Co₈Si₂VGe (Pm) was studied in PBE (remark: doubtful: it includes the strain energy of another functional's geometry), where its energy of mixing from Co4SiGe and Co4SiV in the Pmc21 structure equals -5.180 meV/atom.